Calculated properties

ScHS2 (No. 36), ε_biax = +0.5% in the (010) plane by DFT (LDA) → computed energy gap 1.0 eV
Si4Ge2CSn (No. 156), P3m1 ordering, 27% unlike pairs by DFT-PBEsol → computed energy gap 0.0 eV
YAl3O6 (No. 146), in the unit cell of InAl3O6 by HSE06@PBE → computed energy gap 7.2 eV
TaTiSi2 (No. 26), in the unit cell of ZrTiSi2 by DFT-PBE → computed energy gap 0.0 eV
B1 KH by DFT-PBEsol → computed energy gap 3.2 eV
Bi3As3Te4Se2 (No. 156) by DFT-HSE06 (remark: doubtful: the step to a band edge, which was taken from another method's bands, may not hold here) → computed energy gap 0.3 eV
Li2CdMn3O8 (No. 166), ε_biax = +1.5% in the (11-20) plane by DFT-PBE → computed energy gap 1.0 eV
GaScO3 (No. 161) by DFT-HSE06 → computed energy gap 5.3 eV